Calculated properties

r²SCAN gives the (100) surface of Mg₃CuO₄ [Pm-3m] (terminated by Mg₂O₂ over CuMgO₂) an E_vac − EF of 3.40 eV. DD-RSH-CAM predicts that a H interstitial defect in sulvanite-type copper tantalum telluride has a (0/+1) charge transition level above the VBM of 0.63 eV, a donor ionization energy (0/+1) of 1.23 eV, an acceptor ionization energy (−1/0) of 0.83 eV and a (−1/0) charge transition level below the CBM of 1.02 eV. r²SCAN predicts that the (101) surface of Ta₂C (ditantalum carbide) [Pnma] (terminated by Ta over Ta and Ta) has a directionally averaged tensile surface stress of 2.5 N/m. r²SCAN predicts that a random alloy of Ru0.5Fe0.5Si [Pm-3m] has a formation energy of -0.41 eV atom⁻¹. r²SCAN predicts that the (100) surface of U3Fe4Ge4 [Immm] (ending in U3Fe4Ge4 over U3Fe4Ge4) has a local magnetic moment of the topmost Fe atoms of 2.89 Bohr magnetons and a local magnetic moment of the topmost U atoms of 2.61 Bohr magnetons. r2SCAN+rVV10 gives the (11-1) surface of Hg3ZrS2Cl6 [P21/c] (ending in Hg over Cl, from the bulk band edges) an electron affinity of 4.36 eV. r2SCAN with HSE06 band edges gives the Co self-interstitial in NbCoO₄ [C2/m] (assuming phase equilibrium with the bulk decomposition products) (remark: further charges may be stable) a formation energy with the Fermi level at midgap of 1.84 eV. r2SCAN with HSE06 band edges predicts that As replacing Sb in half-Heusler RuVSb [F-43m] (growth conditions giving the lowest defect formation energy) has a defect formation energy of the 0 charge state for EF at the valence band edge of 0.33 eV.